With r2SCAN+rVV10, we obtain for cubic zinc-blende GaN with 4.17% of the cations substituted by Zn and 4.17% by Hf (stress-free, one quasi-random Ga44Zn2Hf2N48 cell) a volume/cation of 22.97 Å^3.
With r2SCAN with HSE06 band edges, we obtain for Ta-site Na (Na$_{Ta}$) in ferroelectric LiTaO$_3$ (in the growth that favours it most, with chemical potentials relative to the elements of -2.69 eV for Na and -8.51 eV for Ta) (remark: not checked against measurements) a formation energy in the -4 charge state with the Fermi level at the valence band maximum of 14.03 eV and an energy of defect formation with the Fermi level at the gap centre of 3.16 eV.